Computed values

MgCd7S4Se4 (P3m1) by r²SCAN -> hole mass (harmonic mean over directions) 0.415 m_e
Li2PtH6 (Fm-3m) by HSE -> formation energy -0.43 eV/atom
CrAu3 (Pm-3m), -2% biaxial strain in the (001) plane by TM -> computed band gap 0.00 eV
SnSi3C2Ge2 (Cm), at 6 GPa by GGA-PBEsol -> volume 15.1 Å³/atom
MoS2 (P-6m2) by HSE06+D3(BJ) -> computed smallest direct gap 2.171 eV, median energy of the optical transitions 4.715 eV
WCo3 (P-6m2) by WC -> net magnetic moment 0.90 μB/atom
ordered ZnS0.5Se0.5 (Cm), Cm order with 61% unlike pairs by AM05 (remark: doubtful: it includes the strain energy of another functional's geometry) -> energy relative to the Cm order with 44% unlike pairs -2.997 meV/atom
CdHg3Ge2Si2P8 (C2) by PET-OMAD-S (machine-learned potential) -> bulk modulus 74 GPa
CaLaCuSSe2 (Cmcm) by WC -> formation energy -1.65 eV/atom
MgSnAs2 (Cm) by r²SCAN -> density of states within about 0.2 eV of the Fermi level 0.065 states/eV per atom
SnSi4Ge4C (Cm), +0.75% biaxial strain in the (100) plane by GGA-PBEsol -> volume 20.0 Å³/atom
LaPtGaN (P4/nmm), +2.4% uniaxial strain along [100] by r²SCAN -> volume 17.8 Å³/atom
Ba2IrO6 (Fm-3m) by r²SCAN -> density of states within about 0.2 eV of the Fermi level 0.642 states/eV per atom
CaMgTi4O10 (Amm2), -0.5% uniaxial strain along [001] by r2SCAN+D3(BJ) (remark: doubtful) -> mean electron effective mass 1.33 m_e
Hf2O3 (C2/m) by vdW-DF3-opt1 -> density of states within about 0.2 eV of the Fermi level 0.345 states/eV per atom
Mg2In2Se3Te2 (P-3m1) by r2SCAN+D3(BJ) -> hole mass (harmonic mean over directions) 0.362 m_e
V3WCN2 (Imm2), +2.4% biaxial strain in the (010) plane by GFN1-xTB (tight binding) -> energy relative to the unstrained cell 17.84 meV/atom, mean in-plane stress, positive in tension 11.48 GPa
Ti2Ni3Rh3 (R-3m) by PET-OMat-S (machine-learned potential) (remark: without LO-TO splitting) -> highest zone-center phonon frequency 286 cm-1
CrCo (P-6m2) by r²SCAN -> density of states within about 0.2 eV of the Fermi level 1.208 states/eV per atom, mean Fermi velocity 3.105 10⁵ m/s, energy relative to the P4/mmm structure 101.5 meV/atom
Zn7Ni (Fm-3m) by PBEsol+SOC -> density of states within about 0.2 eV of the Fermi level 0.257 states/eV per atom
Cu2AlGaSSe3 (P1) by r²SCAN -> computed band gap 1.16 eV
C2N2Te (Cmce) by GGA-PBEsol (remark: doubtful: it includes the strain energy of another functional's geometry) -> formation energy 0.74 eV/atom
Pu2SOF2 (P-4m2) by HSE12s -> net magnetic moment 1.67 μB/atom
In5Ga3Te4Se4 (P3m1), -1.5% biaxial strain in the (0001) plane by r2SCAN+D3(BJ) -> energy relative to the unstrained cell 3.739 meV/atom, mean in-plane stress, positive in tension -1.296 GPa